DFT results

Within r²SCAN on HSE06 geometries, Au on Si's site next to interstitial F in diamond cubic Si (Fd-3m) (charge +1, spin 1/2, about Cs symmetry, nucleus: Au with 6 Si at 2.44 to 2.91 Å and 1 F at 2.57 Å, part of the defect, 2.46 Å from the atom with the most spin) is found to have a net spin on the atom (in its Voronoi cell) of 0.112 electrons.
Within PBEsol on HSE06 geometries, the vacancy-vacancy pair (V_O–V_O) in monoclinic HfO2 (P21/c, no. 14) (charge -3, spin 1/2, on the O site with 4 Hf at a mean 2.20 Å and the O site with 4 Hf at a mean 2.20 Å, about Ci symmetry, nucleus: Hf with 6 O at 2.06 to 2.28 Å, 3.36 Å from the atom with the most spin, mean of 2 alike) is found to have a net spin on the atom (in its Voronoi cell) of 0.062 electrons.